[r2SCAN+rVV10] wurtzite AlN with Sc on 33.3% of the cation sites, with the dopants filling adjacent basal planes in turn, stress-free, Al32Sc16N48 cell (remark: the same calculation in HSE06 missed its lab check): computed E_g (counting any defect levels) = 3.51 eV
[HSE06 on r2SCAN+rVV10 geometries] In-doped wurtzite Al0.83Sc0.17N with In on 16.7% of cation sites, no applied stress, one quasirandom Al32Sc8In8N48 supercell, lowest-energy route found for polarity inversion of 48 f.u., path unconstrained: computed E_g (at the transition state) = 3.52 eV
[HSE06 on r2SCAN+rVV10 geometries] O-substituted wurtzite Al0.75Sc0.25N (anion-site fraction 6.25%) with compensating cation vacancies (cation-site fraction 2.08%), (0001) film, +3% biaxial strain, one Al35Sc12N45O3 SQS (remark: this method missed its lab check): computed E_g (counting any defect levels) = 4.32 eV
[HSE06 on r2SCAN+rVV10 geometries] lanthanum-doped Hf0.5Zr0.5O2, antipolar orthorhombic phase (Pbca), 6.25% of cation sites doped, 1.56% of oxygen sites vacant as compensation, Hf15Zr15La2O63 SQS supercell, one configuration, matched to the polar phase's (111) plane at -3% biaxial strain, own lowest-energy orientation (remark: not checked against measurements): computed E_g (counting any defect levels) = 4.97 eV
[HSE06 on r2SCAN+rVV10 geometries] Hf0.5Zr0.5O2:La,Al (antipolar Pbca, La = 3.12% of cations, Al = 3.12% of cations, compensating V_O = 1.56% of O sites), fully relaxed Hf15Zr15LaAlO63 supercell, one special quasi-random structure (remark: not checked against measurements): computed E_g (counting any defect levels) = 5.33 eV
[rev-vdW-DF2] a parallel bilayer of WS2 on MoS2 in AbA CaC stacking, sites lettered from the bottom, anions in capitals, strained to a common lattice (remark: not checked against measurements): computed E_g = 1.25 eV
[HSE06 on r2SCAN+rVV10 geometries] polar Pca2₁ phase of HfO2 with 3.12 cat.% Ca and compensating vacancies on 1.56% of O sites, (001) film, -1% biaxial strain, one Hf31CaO63 SQS, lowest-barrier unconstrained switching path found, 32 f.u.: computed E_g (at the transition state) = 5.33 eV
[r2SCAN] polar orthorhombic (Pca21) ZrO2 with Si on 3.12% of the cation sites and uncompensated vacancies on 3.12% of the O sites, stress-free, one quasi-random Zr31SiO62 cell (remark: not checked against measurements): computed E_g (counting any defect levels) = 1.26 eV
[HSE06 on r2SCAN+rVV10 geometries] antipolar orthorhombic (Pbca) HfO2 with Ce on 6.25% of the cation sites, stress-free, one quasi-random Hf30Ce2O64 cell (remark: not checked against measurements): computed E_g (counting any defect levels) = 4.16 eV
[HSE06 on r2SCAN+rVV10 geometries] zinc blende AlN doped with 4.17% Er on the cation sites, fully relaxed Al46Er2N48 supercell, one special quasi-random structure (remark: this method missed its lab check; 4f levels left out): computed E_g (counting any defect levels) = 4.40 eV
[HSE06 on r2SCAN+rVV10 geometries] Y-doped wurtzite AlN with Y on 16.7% of cation sites, no applied stress, one quasirandom Al40Y8N48 supercell, lowest-energy route found for polarity inversion of 48 f.u., path unconstrained: computed E_g (at the transition state) = 4.22 eV
[HSE06] wurtzite ZnO with Cd on 4.17% of the cation sites, stress-free, one quasi-random Zn46Cd2O48 cell (remark: this method missed its lab check): computed E_g (counting any defect levels) = 2.42 eV